Computed values

* rutile SnO₂ (space group P4₂/mnm), N_O, charge 0, spin 1/2, about C2v symmetry, nucleus: Sn with 5 O at 2.03 to 2.07 Å and 1 N at 2.10 Å, 2.1 Å from the atom with the most spin: PBEsol on HSE06 geometries (remark: the isotropic part lacks core polarization) isotropic ¹¹⁹Sn hyperfine coupling constant A_iso 304 MHz, axial component b of the tin-119 hyperfine tensor (A∥ = A_iso + 2b) 7.06 MHz
* α-quartz SiO₂, B_Si–Sn_Si complex, charge 0, spin 1/2, about C1 symmetry, nucleus: Sn with 4 O at 1.90 to 1.97 Å, part of the defect, 1.97 Å from the atom with the most spin: r2SCAN on HSE06 geometries (remark: the isotropic part lacks core polarization) isotropic ¹¹⁹Sn hyperfine coupling constant A_iso 265 MHz, axial component b of the tin-119 hyperfine tensor (A∥ = A_iso + 2b) -8.73 MHz